wurtzite AlN (P63mc), B on Al's site next to B on Al's site, charge +1, spin 1/2, about C1 symmetry, nucleus: N with 1 B at 1.66 Å and 3 Al at 1.93 to 1.95 Å, 2.49 Å from the atom with the most spin; r²SCAN on HSE06 geometries; quadrupolar coupling constant C_Q for nitrogen-14 1.58 MHz; ∫(ρ↑ − ρ↓) dV over the atom's Voronoi cell 0.092 electrons